Computed values

InAs (indium monoarsenide) in Imm2, No. 44, neutral In antisite on the As site (InAs), biaxial ε∥ = +2.25% on (110), 32 atoms/cell
functional: DFT (PBE)
average outward displacement of the defect's nearest neighbors: 0.114 Å
displacement d_max of the most displaced host atom: 0.128 Å

Al₂Ir in P4/mmm, No. 123, neutral H at an interstitial site (Hᵢ), calculated in a cell of 24 atoms
functional: PW91
DOS within ~0.4 eV of EF: 0.278 states/eV per atom

fcc cobalt metal, (111) facet, 12.0-Å-thick slab
functional: DFT (PBEsol)
DOS within ~0.2 eV of EF: 0.941 states/eV per atom
spin polarization near EF: -67.61 %
largest local magnetic moment (spin contribution): 1.690 μ_B

Mg₂Zn₅O₇ in R3m, No. 160, neutral Zn-site vacancy (VZn) (site 3 of 5), calculated in a cell of 42 atoms
functional: r2SCAN meta-GGA
total spin magnetic moment of the cell: 1.986 μ_B
largest local magnetic moment (spin contribution): 0.356 μ_B

alpha-titanous chloride
functional: DFT-LDA
DOS within ~0.2 eV of EF: 0.675 states/eV per atom
spin polarization near EF: 97.32 %
largest local magnetic moment (spin contribution): 0.721 μ_B

Sb4SeS3Te2 in Pm
functional: r2SCAN+rVV10
calculated electronic band gap: 0.58 eV

MgGeN₂ (magnesium germanium nitride) in P3m1, No. 156, (11-20) facet, 8.0-Å-thick slab
functional: SCAN
ionization potential (IP): 5.13 eV

In3GaSe6 in R3
functional: DFT (PBE)
remark: doubtful
DOS within ~0.4 eV of EF: 0.052 states/eV per atom

RuCo6 in C2/m, Al substituting for Co (next to 10 Co and 2 Ru), 4.17% Al
functional: DFT (PBEsol)
DOS within ~0.4 eV of EF: 1.425 states/eV per atom
spin polarization near EF: -21.07 %
total spin magnetic moment of the cell: 30.56 μ_B
largest local magnetic moment (spin contribution): 1.598 μ_B

WMo₃Te₈ in P-6m2, No. 187, neutral Mo-site vacancy (VMo) (site 2 of 2), 36-atom cell, μi = μi(pure element)
functional: rev-vdW-DF2
defect formation enthalpy ΔHf: 3.44 eV

PdNi₃Si₄ in Pm, No. 6
functional: vdW-DF-cx
DOS within ~0.4 eV of EF: 0.280 states/eV per atom

Sr₂HfTiO₆ in P4mm, No. 99
functional: DFT (PBEsol)
C44: 83.24 GPa
highest zone-center phonon frequency of the computed cell: 823.9 cm-1

Al₅PAs₃Sb in R3m, No. 160, (11-20) facet, 6.1-Å-thick slab
functional: HSE06 hybrid DFT
ionization potential (IP): 5.57 eV

Pt (platinum) in Fm-3m, No. 225, (001) facet, 7.9-Å-thick slab
functional: r2SCAN+SOC
DOS within ~0.2 eV of EF: 1.621 states/eV per atom

Sc₂InN₃ in P-3m1, No. 164, (10-10) facet, 11.3-Å-thick slab
functional: DFT (PBEsol)
electron affinity (EA): 3.44 eV

rock-salt hafnium(III) nitride in Fm-3m, No. 225, (001) facet, 11.3-Å-thick slab
functional: PW91
remark: doubtful: it includes the strain energy of another functional's geometry
surface energy: 1.46 J/m^2